Calculations on AlLaSrO<sub>4</sub> [I4mm, no. 107] (at 600 kelvin) with r²SCAN yield a median free path (heat carriers) of 18 nm, a median speed (heat carriers) of 3.6 km/s and a median lifetime (heat carriers) of 4.6 ps.

Calculations on LaOSe [Cmce, no. 64] (at 300 kelvin) with r²SCAN yield a median free path (heat carriers) of 8.1 nm, a median speed (heat carriers) of 2.5 km/s and a median lifetime (heat carriers) of 3.7 ps.